{"compound": "amorphous InGaZnO4 (cooled at 270 K/ps)", "system": "Ga atom (bonded to 4 O; 3.69 Å from the defect) at an O vacancy holding one H (charge +1; as H on metal; the missing O was bonded to 2 In and 1 Ga; nearest metals Ga at 1.9 Å, In at 2.1 Å, In at 2.5 Å, Ga at 3.5 Å and In at 3.5 Å)", "method": "LAK on r2SCAN geometries", "remark": "such values missed their lab check; a learned potential made the glass", "C_Q (e²qQ/h) of ⁷¹Ga [MHz]": 30.3}